First-principles data

Ba2RuSnO6 (space group P4/mmm) (+1% biaxial strain in the (001) plane, other dimensions held) was studied in DFT-PBEsol (remark: doubtful), where its spin polarization near E<sub>F</sub> equals 4.45 % and its maximum atom-resolved spin moment equals 0.814 Bohr magnetons.